Crystal	Space group	System	Theory	Remark	Result
Ge	Fd-3m	shear plane (111), shear direction [-1-12], remaining stresses zero	DFT-r2SCAN	-	d(Ge–Ge) (most elongated Ge–Ge bond, shear strain γ = 0%) 2.460 Å; d(Ge–Ge) (most elongated Ge–Ge bond, shear strain γ = 1.4%) 2.460 Å; d(Ge–Ge) (most elongated Ge–Ge bond, shear strain γ = 3.5%) 2.462 Å; d(Ge–Ge) (most elongated Ge–Ge bond, shear strain γ = 7%) 2.467 Å; d(Ge–Ge) (most elongated Ge–Ge bond, shear strain γ = 10.5%) 2.477 Å; d(Ge–Ge) (most elongated Ge–Ge bond, shear strain γ = 14%) 2.492 Å
Si	Fd-3m	Cu interstitial at the 90° Shockley partial dislocation, Burgers vector 1/6⟨112⟩, line along ⟨110⟩, glide plane (111), core structure: glide set, with the single-period reconstruction, one defect per 15.4 Å of line	HSE06 on r2SCAN geometries	the same calculation in r2SCAN missed its lab check; the clean core has a lower form, which was corrected for	defect–dislocation interaction energy at defect charge q = +1, with attraction counted as positive 0.39 eV; defect–dislocation interaction energy at defect charge q = 0, with attraction counted as positive 0.76 eV; defect–dislocation interaction energy at defect charge q = -1, with attraction counted as positive 1.04 eV
monoclinic HfO2	-	W at the Hf position (W_{Hf}), M_tot = 2 μ_B at q = 0, M_tot = 3 μ_B at q = -1	DFT-r2SCAN	the host also self-traps holes; such energies were too low in their lab check	vertical emission energy for recombination of a valence band hole with the defect in charge state -1 2.89 eV
gas-phase electron-impact dissociative ionization POBr2 + e⁻ → O⁺ + PBr2 + 2e⁻	-	-	B2GP-PLYP-D3(BJ)//ωB97X-D3(BJ)	not checked against measurements	thermochemical onset at 0 K 18.44 eV
O-covered Mo(110) (0.50 ML, threefold sites, 2×1)	-	C atom (in C6H16NSi; bonded to H, N and 2 C; one of 2 alike) of reacted SiH3(NiPr2) (split into C6H16NSi (on O) and H (on Mo)), adsorbed at an areal density of 0.89/nm²	r2SCAN ΔSCF on r2SCAN+rVV10 geometries	its lab check passed, but had no case like this; other products may be lower; the hole is probably overscreened in this small cell	C 1s core-level binding energy relative to EF (calibrated against one experimental peak) 285.86 eV
gas-phase abstraction Pt(CH3)2(cod) + CH3 → Pt(CH2)(CH3)(cod) + CH4	-	cod: 1,5-cyclooctadiene	transition-state theory with Eckart tunneling on ωB97M-V//ωB97X-D3(BJ)	not checked against measurements	common logarithm of the limiting high-pressure reaction probability per collision at 100 °C -9.3; common logarithm of the limiting high-pressure reaction probability per collision at 200 °C -8.4; common logarithm of the limiting high-pressure reaction probability per collision at 300 °C -7.7; common logarithm of the limiting high-pressure reaction probability per collision at 400 °C -7.2
amorphous In-Ga-Zn-O (In:Ga:Zn = 2:2:1)	-	98 O atoms, quenched, defect-free, sample ID 8	DFT-r2SCAN	such values missed their lab check; a learned potential made the glass	average magnitude of the ¹⁷O quadrupole coupling constant C_Q over all O atoms 4.04 MHz; ¹⁷O QCC C_Q (mean magnitude over the 61 oxygen atoms coordinated to 3 metal centers) 4.93 MHz; ¹⁷O QCC C_Q (mean magnitude over the 37 oxygen atoms coordinated to 4 metal centers) 2.58 MHz
Zr5Sn3Si	P63/mcm	r2SCAN structure	LAK + Boltzmann transport with a constant relaxation time	the same calculation in r2SCAN missed its lab check on Hall coefficients for a constant mean free path; so anisotropic that a polycrystal's value can lie far from the mean	ordinary RH (B ∥ a, B → 0, 295 K) -3.05 ×10⁻¹⁰ m³/C; low-field ordinary Hall coefficient RH at 295 K for B ∥ c -2.40 ×10⁻¹⁰ m³/C; direction-averaged ordinary low-field Hall coefficient RH at 295 K (negative for electrons) -2.83 ×10⁻¹⁰ m³/C
aqueous cleavage of the Si-N bond of Si(OH)2-NH in the ring Si(OH)2NH(SiH2NH) (a cluster model of silicon nitride) by water	-	pure water, 3 explicit water molecules added, via the associative pathway	ωB97M-V/C-PCM//B3LYP-D4	this method missed its lab check	ΔG of the reactant complex vs. separated reactants (25 °C) 14.5 kJ mol⁻¹; activation free energy from the separated reactants to the first transition state (Si–O bond formation) at 25 °C 46.3 kJ mol⁻¹; free energy of the adduct intermediate relative to the isolated reactants at 25 °C 41.0 kJ mol⁻¹; relative Gibbs energy of the post-reaction complex (25 °C, separated reactants as zero) -93.7 kJ mol⁻¹
Me-amd adsorbed on Ru(10-11)	-	Me-amd: N,N'-dimethylacetamidinate	rev-vdW-DF2	-	nearest surface Ru distance from adsorbate N 2.09 Å; nearest surface Ru distance from adsorbate C 2.38 Å; longest C-N bond length in the adsorbate 1.47 Å; r(C–C) within the adsorbate 1.52 Å
polar orthorhombic (Pca21) HfO2 with Ga on 12.5% of the cation sites and Ta on 12.5% of the cation sites	-	stress-free, Hf24Ga4Ta4O64 SQS supercell, one configuration	DFT-PBEsol	not checked against measurements	average high-frequency dielectric constant ε∞ 5.23
freestanding (001)-oriented ZrO2 thin film 6 cation layers thick, cut from the ferroelectric orthorhombic Pca2_1 phase	-	polar axis along c, 2 H2O adsorbed on each surface and 1 H⁺ transferred from the positive to the negative surface per 27 Å² cell	r2SCAN+rVV10	not checked against measurements	average bond distance in metal layer 1 counting from the positively polarised surface 2.147 Å; average bond distance in metal layer 2 counting from the positively polarised surface 2.150 Å; average bond distance in metal layer 3 counting from the positively polarised surface 2.148 Å; average bond distance in metal layer 4 counting from the positively polarised surface 2.147 Å; average bond distance in metal layer 5 counting from the positively polarised surface 2.148 Å; average bond distance in metal layer 6 counting from the positively polarised surface 2.146 Å
missing N atom near the interface of an Al2O3 film on GaN(0001)	-	6.1 Å into the GaN from interface 2 (N-face (000-1) GaN against Al2O3), site bonded to 4 Ga	DFT-r2SCAN	one site in one model; one charge is only metastable; the same calculation in HSE06 missed its lab check	defect transition level (+2/+1) above EV of GaN -0.04 eV; defect transition level (+1/0) above EV of GaN 2.37 eV; defect transition level (0/-1) above EV of GaN 2.54 eV
amorphous Ga-Zn mixed oxide with a molar Ga-to-Zn ratio of 1:2	-	Zn atom (neighbours O at 1.98, 2.03, 2.05, 2.12 and 2.27 Å; H at 1.72 Å; nearest metal Zn at 2.73 Å; 1.72 Å from the defect) at interstitial H (charge 0; as H on metal; nearest metals Zn at 1.7 Å, Ga at 1.9 Å, Ga at 2.7 Å, Zn at 2.9 Å and Ga at 2.9 Å)	HSE06 on r2SCAN geometries	a learned potential made the glass; the structure isn't a minimum in HSE06; this form is never the stable one in HSE06	local s spin magnetization inside the PAW sphere -0.007 electrons; l = 1 projected spin population in the atom's PAW augmentation sphere 0.001 electrons; on-site d spin population (PAW sphere) 0.059 electrons
Y,Si-codoped m-ZrO2 (P21/c), 6.25% Y and 3.12% Si per cation site, compensating V_O on 1.56% of O sites	-	stress-free, Zr29Y2SiO63 SQS supercell, one configuration	DFT-r2SCAN	not checked against measurements	average high-frequency dielectric constant ε∞ 4.69
B2 RuAl	Pm-3m	P on Al's site	DFT-PBEsol	not checked against measurements	V_rel -3.1 Å3; strain derivative of the formation energy under tensile biaxial strain in the (001) plane 45 meV/%; slope of defect formation energy vs. axial tensile strain, uniaxial stress in the [100] direction 15 meV/%
Br atom elimination from SiHClBrI upon gas-phase electron capture to leave the SiHClI⁻ anion	-	-	B2GP-PLYP-D3(BJ)//ωB97X-D3(BJ)	not checked against measurements	thermochemical onset at 0 K 1.31 eV
free pair of neutral iron and rhodium atoms	-	lowest state found, referenced to the free atoms	scalar-relativistic CCSD(T)	not checked against measurements	E_int at R = 0.3 Å 7583.7 eV; E_int at R = 0.35 Å 5090.4 eV; E_int at R = 0.4 Å 3538.5 eV; E_int at R = 0.45 Å 2527.6 eV; E_int at R = 0.5 Å 1856.3 eV; E_int at R = 0.6 Å 1006.8 eV
the reaction SiCl3CH2CHCH2* → SiCl2CH2CHCH2* + Cl* on Si-terminated NiSi2(111)	-	-	RPBE//rev-vdW-DF2	not checked against measurements	ΔE_rxn (species adsorbed separately) -0.69 eV
free pair of neutral chlorine and selenium atoms	-	most stable electronic state found	scalar-relativistic r2SCAN	-	E(next) − E(lowest) for the electron configurations found at R = 0.7 Å 0.59 eV; E(next) − E(lowest) for the electron configurations found at R = 0.8 Å 0.04 eV
gas-phase dissociative electron attachment e⁻ + tBuI → tBu + I⁻	-	parent molecule: tert-butyl iodide	PBE0-D3(BJ)//ωB97X-D3(BJ)	not checked against measurements	thermochemical onset at 0 K -0.77 eV
reaction TeF5(g) + e⁻ → TeF4(g) + F⁻(g)	-	-	PBE0-D3(BJ)//ωB97X-D3(BJ)	not checked against measurements	thermochemical onset at 0 K -1.51 eV
carbon atom replacing selenium in a free-standing 1T-PtSe2 monolayer	-	-	r2SCAN+rVV10	depends on the cell's size; a lower bound, as the guest's own compounds aren't counted; not checked against measurements	E_f(q=0) under Pt-rich conditions with graphite as the C reference 3.32 eV; E_f(q=0) under Se-rich conditions with graphite as the C reference 3.85 eV
first transition state in the aqueous oxidation of the Ge-Ge bond of Ge(GeH3)F2-GeH3 (a cluster model of germanium) by H2O2	-	3 further explicit waters, etchant at 1 mol/L, multistep oxidation; at this point: Ge-O forms and 2 H transfers	B3LYP-D4/C-PCM	-	Ge-Ge bond distance (bond to the leaving group) 2.442 Å; modulus of the imaginary frequency ωi 462 cm⁻¹; internuclear distance of the nascent Ge–O bond 2.012 Å; attack angle relative to the bond to the leaving group 99 degrees
bare Cu(111) surface	-	ordered monolayer of the carboxylic acid C3H6O2 (R-COOH → RCOO* + ½ H2, R = ethyl), grafting density 5.21 molecules/nm², 2 per simulation cell	rev-vdW-DF2	not checked against measurements	energy of reaction per attached molecule starting from the unfunctionalised substrate and the gas (negative if downhill) -0.70 eV; area-normalized reaction energy with respect to the uncoated substrate and the vapor (negative values favorable) -3.7 eV/nm²; bare-substrate work function 5.07 eV
gas-phase reaction Nb(OtBu)5 + NH3 → Nb(NH2)(OtBu)4 + tBuOH	-	-	PBE0-D3(BJ)	not checked against measurements	ΔH_rxn at 298 K 40.3 kJ mol⁻¹; reaction entropy change at 298 K, 1 bar 36 J/(mol K)
Ge–Si oxidation reaction between HO2⁻ and the GeHF2–SiH3 molecular cluster model of SiGe in aqueous solution	-	3 more waters included explicitly, 1 mol dm⁻³ etchant, oxidation proceeds stepwise	r2SCAN-D4/SMD//B3LYP-D4	this method missed its lab check; ωB97M-V's barriers for Ge and SiGe are far above those from measured etch rates	largest free energy barrier at 25 °C measured from the reactants or any preceding on- or off-pathway minimum 46.3 kJ mol⁻¹; base-10 logarithm of the per-bond Eyring rate in s⁻¹ at 25 °C and an etchant concentration of 1 mol L⁻¹ 4.7
Li7Sn2	Cmmm	r2SCAN structure, axes c < a < b	HSE06 + Boltzmann transport with a constant mean free path	not checked against measurements	[ρ(B) − ρ(0)]/ρ(0) (orbital, B ⊥ J, mean of three axes, Bλ = 100 T nm) 1.5 %; [ρ(B) − ρ(0)]/ρ(0) (orbital, B ⊥ J, mean of three axes, Bλ = 1000 T nm) 54 %; orbital LMR at B × MFP = 100 T nm (mean of three axes) 0.56 %; orbital LMR at B × MFP = 1000 T nm (mean of three axes) 22 %
aqueous half-reaction [Ge(OH)4] + 2 H⁺ + 2 e⁻ ⇌ [Ge(OH)2(H2O)] + H2O	-	-	r2SCAN-D4/SMD//B3LYP-D4 with no outer waters	the same calculation in ωB97M-V/SMD missed its lab check; the method's mean absolute error on like measurements is 0.26 V	standard reduction potential E° versus the standard hydrogen electrode -0.38 V
N on O's site in amorphous In-Zn oxide (In:Zn = 5:1)	-	at an O site originally bonded to Zn at 1.97 Å, Zn at 2.01 Å, In at 2.16 Å, In at 2.18 Å	DFT-HSE06	a learned potential made the glass; not checked against measurements, and a related check on crystals missed; a single hole may be bound too weakly; one site in one model	(+/0) defect level below the bottom of the conduction band 0.09 eV; (0/−) defect level below the bottom of the conduction band 0.55 eV; (+/0) defect level above the top of the valence band 1.70 eV; (0/−) defect level above the top of the valence band 1.24 eV
MgO:Be (rock salt, 8 Be_Mg in 16 f.u.)	-	most favorable arrangement found, cell and ions relaxed, space group P1, referred to pseudo-cubic axes a ≤ b ≤ c	r2SCAN+rVV10	this method missed its lab check; the rock-salt cell is probably only metastable; the rock-salt cell is far from its ideal form	frequency of the soft mode polarized along a 100 cm⁻¹; soft-mode frequency ωs in the b direction 139 cm⁻¹; frequency of the soft mode polarized along c 322 cm⁻¹; relative contribution of the soft mode to the lattice dielectric constant along a 0.24; ratio of the soft-mode dielectric strength to the ionic permittivity along b 0.10; ratio of the soft-mode dielectric strength to the ionic permittivity along c 0.11
elementary step *Al(CH3CH(CH2)CH3)2Br → *Al(CH3CH(CH2)CH3)Br + *CH3CH(CH2)CH3 over the Al–Sc-terminated Al3Sc (111) facet	-	-	optB88-vdW//rev-vdW-DF2	this method puts whole depositions too far uphill	ΔE_rxn (species adsorbed separately) 0.02 eV